crystal; space group; theory; remark; result
C₁₈H₁₆N₆; No. 14; HSE; -; calculated band gap 4.05 eV
Co₃PtTe₈; No. 12; r2SCAN+rVV10; -; states at Fermi level with spin-orbit coupling 0.38 per eV per atom
Nb₇Mo; No. 139; r²SCAN; metallic, and in good metals electrons carry most of the heat; "bulk over shear modulus 9.99; longitudinal sound speed 4.87 km/s; transverse sound speed 1.45 km/s; mean sound speed 1.65 km/s; Debye temperature 189 K; minimum lattice thermal conductivity 0.64 W/(m K)"
La₅Sc₄Ga₄; No. 87; r²SCAN; -; density 5.30 g/cm³
Sr₃Zn₂Ga; No. 123; r²SCAN; -; "permittivity at 633 nm (ε1) -8.3; permittivity at 633 nm (ε2) 12"
Ni₂CrTi₃(PO₄)₆; No. 146; r2SCAN+U; -; electron mass (along c) 19 m_e
TiBr₃; No. 2; r2SCAN+U+rVV10; -; "field gradient Vzz (Ti) 6.68 ×10²¹ V/m²; field gradient's asymmetry (Ti) 0.05; quadrupole coupling size (Ti) 39.9 MHz; highest NQR line (Ti) 8.55 MHz"
Sc4CS3; Cmmm; r²SCAN; -; formation energy -1.86 eV/atom
high-temperature cubic RbClO₄; -; r2SCAN shifted to the HSE06 gap; -; "onset of direct absorption at 10 per μm 9.08 eV; direct absorption at 589 nm 0.00 per μm; efficiency of an ideal solar cell 0.5 μm thick by direct absorption 0.0 %"
Fr₂AgI₅; No. 69; r2SCAN+rVV10; -; "field gradient Vzz (Fr) -7.54 ×10²¹ V/m²; field gradient's asymmetry (Fr) 0.89; field gradient Vzz (Ag) -15.7 ×10²¹ V/m²; field gradient's asymmetry (Ag) 0.09"
CuMnCr2O6; P1; r2SCAN+U; -; magnetisation 0.96 T
NaLiPuS₃; No. 11; r²SCAN; -; magnetisation 0.36 T
Cu₈AgAl₄; No. 25; r²SCAN; -; "nearest neighbours (Cu–Al) 2.43 Å; nearest neighbours (Cu–Cu) 2.48 Å; nearest neighbours (Cu–Ag) 2.51 Å"
C₃₀H₃₂N₂; No. 2; r2SCAN with spin–orbit coupling; -; r2SCAN gap with the coupling 3.72 eV
SmTaO₄; No. 15; r2SCAN shifted to the HSE06 gap; -; "refractive index at 589 nm (along b) 2.04; refractive index at 589 nm (at 55° from a) 2.04; refractive index at 589 nm (at 15° from c) 2.13"
CdPtF₆; No. 148; r²SCAN; -; "field gradient Vzz (Cd) -1.62 ×10²¹ V/m²; field gradient's asymmetry (Cd) 0.00; field gradient Vzz (F) 21.9 ×10²¹ V/m²; field gradient's asymmetry (F) 0.20"